Se8 V5 [#12]
functional: r²SCAN
magnetic moment: 0.69 Bohr magnetons per atom